amorphous Ta28.57O71.43 (at.%), Se_Ta defect, mean over sites, Fermi level at the valence band's top, against trigonal Se and bcc Ta by r2SCAN (remark: the same calculation in HSE06 failed its lab check; a learned potential made the glass) => formation energy of the defect with charge +1 7.87 eV, formation energy of the defect with charge 0 9.71 eV, formation energy of the defect with charge -1 10.41 eV
amorphous InGaZnO4, Ca on Zn's site, mean over sites, Fermi level at the valence band's top, against fcc Ca and hcp Zn by r2SCAN (remark: the same calculation in HSE06 failed its lab check; a learned potential made the glass) => formation energy of the defect with charge +1 -2.93 eV, formation energy of the defect with charge 0 -2.97 eV
amorphous SiO2, Tl on Si's site, mean over sites, Fermi level at the valence band's top, against hcp Tl and Si by r2SCAN (remark: the same calculation in HSE06 failed its lab check; a learned potential made the glass) => formation energy of the defect with charge 0 9.63 eV, formation energy of the defect with charge -1 10.94 eV, formation energy of the defect with charge -2 16.35 eV
amorphous Ti33.33O66.67 (at.%), Eu_Ti defect, mean over sites, Fermi level at the valence band's top, against distorted bcc Eu and ω-Ti by r2SCAN (remark: the same calculation in HSE06 failed its lab check; a learned potential made the glass) => formation energy of the defect with charge 0 2.89 eV, formation energy of the defect with charge -1 3.32 eV, formation energy of the defect with charge -2 5.70 eV